Computed values

Compound  Symmetry  System  Theory  Remark  Workfunction [eV]
CaSb  P6_3/mmc  (10-10) facet, 12.3 Å film  r2SCAN meta-GGA  doubtful: the cells may differ in a second way, such as a distortion that only some of them made, so their differences needn't come from the stated change  3.1
La6RhCo2  P-31m  (11-20) facet, 7.0 Å film  AM05  -  1.8
Ba2SrTaO6  C2/m  (010) facet, 6.0 Å film  DFT (PBEsol)  -  4.6
FeRh2Al8  -  film, in (001) orientation,, about 11 Å thick (on the ordered crystal's own axes), with In for the outermost Al  SCAN+rVV10  doubtful  4.5
W5As4  I4/m  (110) surface, 20.3 Å film  DFT (PBEsol)  -  4.2
Sc4Pt2CuZn  -  film, in (11-20) orientation,, about 9 Å thick ({110} on the underlying cubic axes)  DFT (PBEsol)  -  3.6
VMnFeGa  F-43m  (110) facet, 8.0 Å film  r2SCAN meta-GGA  doubtful  4.5
Cu7Al6  R-3m  (10-11) facet, 4.1 Å film  r²SCAN+D3(BJ)  -  4.4
Zr3S5Te  -  Br_S (site 1 of 2) in a sheet, 1 in 20  r²SCAN+D3(BJ)  doubtful  5.0
In2Se  -  (001) film, about 9 Å thick, with Ag for the outermost In  DFT (PBEsol)  -  4.8
Pt2Pd3Zn2  -  film, in (100) orientation,, about 13 Å thick (on the ordered crystal's own axes), with Ni for the outermost Pd  DFT (PBEsol)  -  4.8
MgRh2Si  Fm-3m  (110) facet, 4.2 Å film  DFT (PBEsol)  -  4.3
HfAu5  C2/m  (100) surface, 13.2 Å film  HSE06 hybrid DFT  -  4.9
WRu3  I4/mmm  (100) facet, 3.8 Å film  HSE12  -  4.4
NbPtSi  Pnma  (010) facet, 5.7 Å film  HSE06 hybrid DFT  -  4.6
Ti3Sb  Pm-3m  (111) surface, 7.1 Å film  rMS-RPBEl  -  3.9
Hf4AlP  P4/mcc  (101) facet, 8.2 Å film  DFT (PBEsol)  -  3.7
Y2CuGa  Fm-3m  (110) facet, 9.9 Å film  DFT (PBEsol)  -  3.5
MgY2Ag  -  film, in (110) orientation,, about 10 Å thick, with Au for the outermost Ag  HSE06 hybrid DFT  -  3.7
SrAg5In  -  film, in (100) orientation,, about 7 Å thick, with Hg for the outermost Ag  HSE06 hybrid DFT  -  3.9
V4Ru4Ir5  I4/m  (100) surface, 9.7 Å film  HSE06 hybrid DFT  -  4.6
Mg3YZn3  P6_3/m  (0001) facet, 11.4 Å film  HSE06 hybrid DFT  -  3.8
ordered Ta0.875Nb0.125  I4/mmm  (100) facet, 7.0 Å film  HSE06 hybrid DFT  -  4.9
pyrite NaO2  -  (001) facet, 10.9 Å film  DFT (PBEsol)  -  4.3
CaIn2Ge2  P-3m1  (11-20) facet, 6.6 Å film  r²SCAN+D3(BJ)-ATM  -  4.3
ScCuIn  P6_3/mmc  (11-20) facet, 9.0 Å film  r²SCAN+SOC  -  4.3
LaPb  I4_1/amd  (001) facet, 16.6 Å film  DFT-LDA  -  3.2
Fe6Co5Ni  -  film, in (10-10) orientation,, about 10 Å thick ({211} on the underlying cubic axes), with Mo for the outermost Fe  DFT (PBEsol)  doubtful: the cells may differ in a second way, such as a distortion that only some of them made, so their differences needn't come from the stated change  4.3
Y2ScRh3  -  film, in (010) orientation,, about 14 Å thick ({110} on the underlying cubic axes), with Ir for the outermost Rh  HSE06 hybrid DFT  -  3.4
VW2GeSi5  Fmm2  (010) surface, 6.8 Å film  DFT (PBEsol)  -  4.5
Ti5WRu6  -  film, in (001) orientation,, about 13 Å thick ({110} on the underlying cubic axes)  SG4  -  4.5
Pd5Au  C2/m  (100) facet, 6.8 Å film  DFT (PBEsol)  -  5.4